La₂Sb₂TeS in P4mm | r2SCAN+rVV10 | absorptive part ε_2 of the interband dielectric function averaged from 800 to 2500 nm 6.6
MoRh2Ir in Ama2 | r²SCAN | absorptive part ε_2 of the interband dielectric function averaged from 800 to 2500 nm 53
InGaRhS₄ in Imma | r²SCAN | absorptive part ε_2 of the interband dielectric function averaged from 800 to 2500 nm 9.6
Pd₈Sn₂Se in C2/m | r²SCAN | absorptive part ε_2 of the interband dielectric function averaged from 800 to 2500 nm 33